Calculated properties

Crystal, Symmetry, System, Theory, Distance of the arsenic atom from its nominal lattice position [angstrom]
monoclinic ZrO2, P21/c, "As on Zr's site, charge -1", DFT (r2SCAN), 0.40